(001) stannite copper cadmium germanium sulfide surface, top layer half a plane of Cu, then 2 S by r2SCAN → surface relaxation Δz of the outer Cu atoms (relative to the slab center, outward positive) -1.01 angstrom
Nd2Mn3Sb4S12 (P-1), (01-1) surface, ending in S over S, from the bulk band edges by r2SCAN (remark: 4f levels left out) → conduction band minimum below the vacuum level 3.91 eV
(001) arsenopyrite-type rhodium diantimonide surface, top layer Sb, then Sb and Rh by r2SCAN → surface relaxation Δz of the outer Sb atoms (relative to the slab center, outward positive) -0.24 angstrom
Ac3Si2S8I (C2/c), Al on Si's site, in the growth that favours it most by r2SCAN+rVV10 with HSE06 band edges (remark: further charges may be stable) → E_f(q = +1, EF = E_VBM) 0.14 eV, E_f(q = -1, EF = E_VBM) 1.87 eV
CuScHfS4 (Imma), Zr_{Sc} center by r2SCAN with HSE06 band edges (remark: further charges may be stable; Its formation energy is below zero at every Fermi level, so either the crystal takes up this defect in bulk, or a competing phase that would limit it isn't listed) → (+/0) defect level above the top of the valence band 0.89 eV, (+/0) defect level below the bottom of the conduction band 0.01 eV
C2H2AgClN2S2 (P212121) by HSE06 → computed Eg (monolayer) 3.38 eV
magnesium silicon diphosphide (Pna2_1), As_{Si} center, optimal growth conditions for forming the defect by r2SCAN with HSE06 band edges → E_f(q = +1, EF = E_VBM) 0.08 eV, E_f(q = 0, EF = E_VBM) 1.57 eV, E_f(q = -1, EF = E_VBM) 3.48 eV
CuZrF6 (P-1), (010) surface, ending in F over 2 F, from the bulk band edges by r2SCAN → IP 8.00 eV
Sr2LaGaO5 (Fmmm), V_{La} center by r2SCAN with HSE06 band edges → (+/0) defect level above the top of the valence band 0.05 eV, (+/0) defect level below the bottom of the conduction band 4.94 eV
dialuminum triselenide (Cc), Be_{Al} center, 4a (0, 0.08, 0) by r2SCAN+rVV10 with HSE06 band edges (remark: further charges may be stable) → ZPL energy for electron capture by the 0 charge state 2.09 eV, E_rel (e⁻ capture at q = 0) 0.34 eV, average phonon energy for electron capture in charge state 0 44 meV, lower limit on the Huang–Rhys factor for electron capture by a center of charge 0 7.7, classical activation energy for non-radiative electron capture by a centre of charge 0 2.24 eV, emission peak energy for radiative electron capture in charge state 0 1.75 eV
TmAcWO6 (P312), Zr_{Ac} center by r2SCAN with HSE06 band edges (remark: further charges may be stable) → N_unpaired (q = +1) 0.00, N_unpaired (q = 0) 1
Co21Ga0.5Hf1.5B6 (Fm-3m), chemically disordered alloy by r2SCAN → mixing enthalpy -0.2 meV atom⁻¹, regular solution parameter Ω -0.013 eV per shared site, net spin moment ms 0.95 μ_B/atom, calculated density 9.22 g cm⁻³, excess volume relative to Vegard's law 0.1 %
MnPt3O8 (R-3m), (0001) surface, ending in 4 O over MnPt3, from the bulk band edges by r2SCAN+rVV10 → IP 7.46 eV
ordered SnSe0.5S1.5 (Pm) by r2SCAN+rVV10 → formation energy relative to the convex hull 6 meV atom⁻¹, cohesive energy per atom 3.64 eV/atom, calculated density 4.77 g cm⁻³, formation energy with SOC -0.490 eV/atom
alpha-Al2O3 (R-3c), C on Al's site next to Ge on Al's site by r2SCAN (remark: C_Al–Ge_Al(-2) has rearranged away from the named sites; the host may rearrange around C_Al–Ge_Al(-2)) → metastable (-/2-) defect level above the top of the valence band 4.12 eV
(100) boron trisulfide surface (P2_1/c), top layer B, then 2 S and B, from the bulk band edges by r2SCAN+rVV10 → IP 6.58 eV